{"compound": "LaCrO2S", "space_group": "P4/mmm", "method": "PET-OMat-S (machine-learned potential)", "remark": "not the ground state", "bulk modulus [GPa]": 129}
{"compound": "cubic KBH4", "space_group": "F-43m", "system": "+2% uniaxial strain along [110]", "method": "PBE", "hole mass (harmonic mean over directions) [m_e]": 1.661, "energy relative to the unstrained cell [meV/atom]": 0.196, "uniaxial stress, positive in tension [GPa]": 0.390}